Simulation summary

Formula & Space group & Theory & Net magnetic moment [μB per atom] \\
\hline
PbHgF3 & I4/mmm & hybrid DFT (HSE06) & 0.00 \\